{"formula": "Co₇Zr₄Ge₆", "sg": "Im3̄m", "case": "+1% [001] uniaxial strain", "xc": "DFT (PBE)", "V/N [Å³/atom]": 14.4}
{"formula": "GeAs₂S₂Te₂", "sg": "Cm", "case": "P = 4 GPa", "xc": "DFT (r2SCAN)", "V/N [Å³/atom]": 24.3}